Calculated properties

Q: What does r2SCAN+rVV10 give for substitutional nitrogen at the O site in the 180° polarization domain wall lying on (010) in Pca2_1 Hf$_{0.5}$Zr$_{0.5}$O$_{2}$ (with the tetragonal pattern kept and the polar layers in register, cations ordered in planes that alternate along c, at -1% biaxial strain across the polar axis, charge -1, defect at (0.25, 0.75, 0.25) of the non-polar parent's cell, 3-fold O site, one defect per 53 Å² of wall, wall moving with oxygen staying in its cation tetrahedron) (remark: not checked against measurements)?
A: The barrier for the same area of wall without the defect is 0.097 eV.

Q: What does LDA on r2SCAN+rVV10 geometries give for an interstitial O defect at the 180° domain wall lying on (100) in the polar Pca21 phase of Hf$_{0.5}$Zr$_{0.5}$O$_{2}$ (opposite tetragonal pattern on the two sides of the wall, polar layers matched, alternating cation layers along c, in the -2 charge state, at (0, 0, 0.5) of the non-polar parent cell, 51 Å² wall area per defect, oxygen crosses the cation plane during wall motion) (remark: not checked against measurements)?
A: The barrier for the same area of wall without the defect is 0.138 eV.